crystal; symmetry; functional; calculated lowest direct bandgap [eV]
Ag2Rb5KBr4; C2/m; mTASK; 4.130
P4N6O; Pnnm; HSE06; 6.360